Computed values

Q: What does DFT-r2SCAN give for a (010) slab of Zr3Zn4In2 intermetallic (C2/m) (thickness t = 6.6 Å)?
A: The mean distance to the nearest neighbour is 2.721 Å, the distance between the film's outermost nuclei is 4.971 Å and the shortest distance between two atoms is 2.496 Å.